ordered NiGe₀.₅Si₀.₅(100) (Pmn2₁), 10.1 Å thick by PBEsol => surface energy γ 1.91 J m-2